{"compound": "HoPt3", "space_group": "Pm-3m, #221", "method": "PBEsol", "formation energy [eV per atom]": -1.05}